First-principles data

With DFT-r2SCAN, we obtain for ordered Al₀.₅In₀.₅P₀.₅As₀.₅ (#24) a harmonic mean of the directional hole effective masses of 0.410 m₀.
Calculations on the (100) face of zirconium platinum silicide (ZrPtSi₂) (#31) (4.1 Å thick) with DFT (LDA) yield a DOS within ~0.2 eV of EF of 0.478 states/eV per atom.
Calculations on a free-standing 2D crystal of BiSbTe₃ (#12) (layer number N = 1) with vdW-DF-cx (remark: doubtful: it includes the strain energy of another functional's geometry) yield an E_form of -0.10 eV/atom.
With DFT-PBEsol, we obtain for a neutral vacant barium site in Ba₂FeNbO₆ (barium iron niobate) (#123) (30-atom supercell) (remark: not the ground state) an average nearest-neighbor outward relaxation at the defect site of 0.041 Å and a maximum host-atom displacement of 0.278 Å.
Calculations on lanthanum on the strontium site in cubic strontium ferrate(IV) (25% La substitution) with DFT-r2SCAN yield a DOS within ~0.4 eV of EF of 0.200 states/eV per atom, a spin polarisation near the Fermi level of 1.46 %, a total spin magnetic moment of the cell of 15.85 Bohr magnetons and a maximum site-projected spin moment of 3.439 Bohr magnetons.
Calculations on a neutral silicon antisite on the germanium site (site 4 of 4) in ordered Ge₀.₈Si₀.₂ (#74) (silicon-rich, 30 atoms/cell) with DFT-PBE (remark: doubtful: it includes the strain energy of another functional's geometry) yield a defect formation enthalpy ΔHf of -0.01 eV.
With DFT-r2SCAN, we obtain for the (111) face of K (potassium) (#229) (16.8 Å thick) (remark: doubtful: it includes the strain energy of another functional's geometry) a surface energy per unit area of 0.15 J/m^2. In experiments on K (bcc, Im-3m), the mean surface energy is 0.149 J/m².
Calculations on the (112̄0) face of Au-Ag compound AuAg (#187) (4.4 Å thick) with PBEsol+D3(BJ) yield a DOS within ~0.2 eV of EF of 0.283 states/eV per atom.